First-principles data

compound & symmetry & case & functional & remark & specific surface energy [J m-2] \\
\hline
NaRhS$_{2}$ & P$\bar{3}$m1 & (11$\bar{2}$0) facet, 5.4 Å thick & DFT (LDA) & doubtful: it includes the strain energy of another functional's geometry & 1.17 \\
CdC$_{4}$N$_{2}$H$_{4}$Cl$_{2}$ & C2/m & (100) facet, 17.3 Å thick & DFT-HSE06 & - & 0.05 \\
CuSn$_{4}$ & P4/nbm & (100) facet, 9.4 Å thick & PET-OMat-S (machine-learned potential) & - & 0.50 \\
actinium oxybromide (AcOBr) & P4/nmm & (100) facet, 10.7 Å thick & MACE-MPA-0 (machine-learned potential) & - & 0.61 \\
RhCo$_{2}$ & P4/nmm & (001) facet, 10.4 Å thick & optPBE-vdW & doubtful: it includes the strain energy of another functional's geometry & 2.22 \\
europium hydride bromide (EuHBr) & P4/nmm & (100) facet, 6.1 Å thick & DFT-PBEsol & - & 0.64 \\
TaCoAl$_{2}$ & P4/mmm & (110) facet, 12.0 Å thick & DFT-PBEsol & - & 2.35 \\
FePd$_{3}$Cu & Cmcm & (100) facet, 3.9 Å thick & EAM (force field) & - & 1.70 \\